{"formula": "monoclinic HoP5", "sg": "P21/m", "xc": "DFT-r2SCAN", "remark": "4f moments left out", "net magnetic moment μ [μB per atom]": 0.00}
{"formula": "Ti2Ni3Ge", "sg": "P63/mmc", "xc": "DFT-r2SCAN", "net magnetic moment μ [μB per atom]": 0.30}
{"formula": "trigonal Sb4As2Se3", "sg": "P-3m1", "xc": "rev-vdW-DF2", "net magnetic moment μ [μB per atom]": 0.00}
{"formula": "tetragonal MoMn31N32", "sg": "I4/mmm", "xc": "DFT-r2SCAN", "net magnetic moment μ [μB per atom]": 0.03}
{"formula": "triclinic Sn7BeBa8O16", "sg": "P1", "xc": "r²SCANh", "net magnetic moment μ [μB per atom]": 0.00}
{"formula": "Li3YCu8", "sg": "P3m1", "xc": "DFT-r2SCAN", "net magnetic moment μ [μB per atom]": 0.00}
{"formula": "Pb16O15S", "sg": "Cm", "xc": "HSE06+D3", "net magnetic moment μ [μB per atom]": 0.00}
{"formula": "tetragonal ZnCu4", "sg": "I4/m", "xc": "DFT-r2SCAN", "net magnetic moment μ [μB per atom]": 0.00}
{"formula": "rhombohedral Be2PbK2F8", "sg": "R-3m", "xc": "DFT-r2SCAN", "net magnetic moment μ [μB per atom]": 0.00}
{"formula": "perovskite NaSbO3", "sg": "Pnma", "xc": "DFT-r2SCAN", "net magnetic moment μ [μB per atom]": 0.00}
{"formula": "tetragonal Pd7ZrSm8Sb16", "sg": "I-4m2", "xc": "DFT-r2SCAN", "remark": "4f moments left out", "net magnetic moment μ [μB per atom]": 0.00}
{"formula": "orthorhombic BaKPS4", "sg": "Pnma", "xc": "r²SCAN+rVV10", "net magnetic moment μ [μB per atom]": 0.00}
{"formula": "monoclinic TiNa2F5", "sg": "P21/c", "xc": "DFT-r2SCAN", "remark": "the magnetic order is undecided", "net magnetic moment μ [μB per atom]": 0.12}
{"formula": "monoclinic HfCu2Ba2Se5", "sg": "C2/m", "xc": "r²SCANh", "net magnetic moment μ [μB per atom]": 0.00}
{"formula": "cubic Rh7Ti", "sg": "Fm-3m", "xc": "DFT-r2SCAN", "net magnetic moment μ [μB per atom]": 0.00}
{"formula": "cubic Ag4K3Te4", "sg": "I-43m", "xc": "r²SCAN+rVV10", "net magnetic moment μ [μB per atom]": 0.00}
{"formula": "rhombohedral SnPt7Ca8F48", "sg": "R-3", "xc": "r²SCAN0", "net magnetic moment μ [μB per atom]": 0.00}
{"formula": "tetragonal Nb3Si", "sg": "I-4", "xc": "DFT-r2SCAN", "net magnetic moment μ [μB per atom]": 0.00}
{"formula": "hexagonal Zr4MgC3", "sg": "P63/mmc", "xc": "DFT-r2SCAN", "net magnetic moment μ [μB per atom]": 0.00}
{"formula": "orthorhombic AlNi4Sc", "sg": "Cmmm", "xc": "DFT-r2SCAN", "net magnetic moment μ [μB per atom]": 0.00}
{"formula": "AlGeP", "sg": "P3m1", "xc": "DFT-r2SCAN", "net magnetic moment μ [μB per atom]": 0.00}
{"formula": "cubic ZnMo", "sg": "Fd-3m", "xc": "DFT-r2SCAN", "net magnetic moment μ [μB per atom]": 0.00}
{"formula": "orthorhombic Na2TeO4", "sg": "Pbcn", "xc": "r²SCAN+rVV10", "net magnetic moment μ [μB per atom]": 0.00}
{"formula": "hexagonal CoW4Hf9", "sg": "P63/mmc", "xc": "DFT-r2SCAN", "net magnetic moment μ [μB per atom]": 0.00}